DFT results

ordered Ba0.125Ca0.875F2 [Fm-3m, cubic] by r²SCAN => magnetic moment 0.00 Bohr magnetons per atom
Be1 Hg2 Te3 [Cmc21, orthorhombic] by SCAN => magnetic moment 0.00 Bohr magnetons per atom
Mg2TeBr2 [R-3m] by HSE06+D3 => magnetic moment 0.00 Bohr magnetons per atom
Cu2 Pd1 Ta1 Te4 [P-42m, tetragonal] by r²SCAN+rVV10 => magnetic moment 0.00 Bohr magnetons per atom
C1 Co1 Y2 [Immm, orthorhombic] by r²SCAN+rVV10 => magnetic moment 0.00 Bohr magnetons per atom
Ge3 Sc3 Zr1 [R3c, rhombohedral] by r²SCAN (remark: the magnetic order is undecided) => magnetic moment 0.06 Bohr magnetons per atom
Ir1 Mg6 [Cmcm, orthorhombic] by GGA-PBEsol => magnetic moment 0.00 Bohr magnetons per atom
Lu2 Se4 Sr1 [Pnma, orthorhombic] by r²SCAN => magnetic moment 0.00 Bohr magnetons per atom